monoclinic lanthanum yttrium niobium oxide (La7Y5Nb4O28) (space group Pm) / r2SCAN shifted to the HSE06 gap / refractive index n (λ → ∞) 2.07 / optical dielectric constant 4.27 / index of refraction n for 589 nm light 2.11 / optical birefringence (λ → ∞) 0.052 / 589 nm birefringence 0.058 / Abbe number V_d 32
rhombohedral Zn8O14B3H3 (space group R32) / r2SCAN shifted to the HSE06 gap / refractive index n (λ → ∞) 1.64 / optical dielectric constant 2.69 / index of refraction n for 589 nm light 1.66 / optical birefringence (λ → ∞) 0.003 / 589 nm birefringence 0.003 / Abbe number V_d 44